Simulation summary

1. Ga-doped a-Ti₀.₅₀(Si,Ge)0.50/Si₀.₅Ge₀.₅ contact stack (sample 3, dopant substituted for Ge at site 13 of the amorphous film, local environment of 8 Ti and 1 Si): HSE06 (VASP, unrelaxed, k points: 2) impurity segregation energy from the bulk -0.3 eV, change in electron Schottky barrier height 0.000 eV
2. substitutional arsenic dopant at the amorphous-Ti₀.₅₀Si₀.₅₀-on-Si contact (wide sample 9, atomic layer 1, Si site 2, neighbouring atoms: 1 Ti and 4 Si): HSE06 + spin-orbit coupling impurity segregation energy from the bulk -1.04 eV, change in electron Schottky barrier height -0.109 eV
3. substitutional P on Si site 1 (4 Si neighbors) in layer 4 of the a-Ni₀.₅₀(Si,Ge)0.50/Si₀.₅Ge₀.₅ contact (sample 3): r2SCAN (our DFT code, unrelaxed, k points: 4) impurity segregation energy from the bulk -0.52 eV, change in electron Schottky barrier height -0.557 eV
4. Si₀.₅Ge₀.₅/amorphous Ti₀.₅₀(Si,Ge)0.50 interface (sample 13) with Sn in place of Si at site 1 of layer 1 (neighboring atoms: 2 Ge and 2 Si): HSE06 + spin-orbit coupling impurity segregation energy from the bulk 0.11 eV, change in electron Schottky barrier height 0.017 eV
5. As for Ge in plane 3 (site 4, with 4 Si as neighbours) at a contact of amorphous Ni0.50(Si,Ge)0.50 on Si0.5Ge0.5, sample 2: r2SCAN (VASP, unrelaxed) impurity segregation energy from the bulk -0.47 eV, change in electron Schottky barrier height -0.692 eV
6. substitutional Sn on Si site 1 (1 Ti and 3 Si neighbors) in the film of the amorphous Ti₀.₅₀Si₀.₅₀/Si contact (sample 10): HSE06 + spin-orbit coupling impurity segregation energy from the bulk -0.18 eV, change in electron Schottky barrier height -0.02 eV
7. Al-doped a-Ti₀.₅₀Si₀.₅₀/Si contact sample 23 (dopant on Si site 1, layer 1, coordination: 1 Ti + 4 Si): HSE06 + spin-orbit coupling impurity segregation energy from the bulk -1.20 eV, change in electron Schottky barrier height 0.121 eV
8. As substituting for Si in the amorphous Ti₀.₅₀(Si,Ge)0.50 film of a contact to Si₀.₅Ge₀.₅ (sample 2, site 3, 7 Ti and 2 Si neighbors): r2SCAN (VASP, unrelaxed, k points: 4) impurity segregation energy from the bulk -0.82 eV, change in electron Schottky barrier height -0.025 eV